Computed values

- Rh3V12Si (space group Pmmm, No. 47): r²SCAN N(EF) 0.72 per eV per atom
- Cs2SiTeSeS (space group C2/m, No. 12): r2SCAN+rVV10 shifted to the HSE06 gap optical absorption edge at 1 μm⁻¹ (direct transitions only) 3.32 eV, calculated onset–gap separation (E_onset − E_gap) 0.31 eV, optical absorption edge at 10 μm⁻¹ (direct transitions only) 3.91 eV, direct-transition absorption coefficient α(589 nm) 0.00 per μm, η_max of an ideal 0.5 μm thick solar cell (direct transitions only) 2.1 %